Computed values

Within HSE06, the Er2Cu2O5(001) surface (space group #33) (top layer half a plane of O, then Cu, from the bulk band edges) (remark: 4f levels left out) is found to have an electron affinity of 3.18 eV.

A complex of antisite Ga on the Sb sublattice and a Zn atom occupying a Ga lattice site (Ga_Sb–Zn_Ga) in zincblende GaSb (space group #216) was studied in HSE06 (remark: Ga_Sb(0) may not be converged), where its binding energy of the complex (Ga_Sb× + Zn_Ga′ ⇌ (Ga_Sb–Zn_Ga)′, positive = bound) equals 0.36 eV.

Within r2SCAN, the Ca2RuO4(010) surface (space group #61) (top layer O, then Ca) is found to have an outward displacement of the outermost O atoms relative to the slab centre of -0.06 Å.

Within DD-RSH-CAM, an Al atom occupying a Be lattice site (Al_Be) in ZnBe3Se4 (space group #215) is found to have a charge-state transition level (+1/0) referenced to the VBM of 3.64 eV, a donor ionization energy (+1/0) of 0.36 eV, an acceptor ionization energy (0/−1) of 3.67 eV and a charge-state transition level (0/−1) under the CBM of 0.33 eV.

The (110) surface of Al2SiTe (space group I-42d) (ending in Al over SiTe) was studied in r²SCAN+rVV10, where its outward displacement of the outermost Al atoms relative to the slab centre equals -0.64 Å.

the Cs2KVF6(01-12) surface (space group #166) (top layer half a plane of Cs, then F) was studied in r²SCAN+U, where its site-projected magnetic moment of the outermost V atoms equals 1.51 μ_B.

Within r2SCAN, the MgTiCo4(100) surface (space group #216) (top layer half a plane of Mg, then 2 Co) is found to have an outward displacement of the outermost Mg atoms relative to the slab centre of 0.02 Å.

the Sc3O(0001) surface (space group #193) (top layer half a plane of O, then 3 Sc) was studied in r2SCAN, where its outward displacement of the outermost O atoms relative to the slab centre equals -0.15 Å.